[r2SCAN+rVV10] C6H5NH2 adsorbed on clean ZrN(100), coverage 0.73 per nm², intact: shortest bond from adsorbate C to surface Zr = 2.82 Å, shortest bond from adsorbate N to surface Zr = 2.50 Å, largest change in C-N bond length on adsorption = 0.028 Å, largest change in C-C bond length on adsorption = 0.027 Å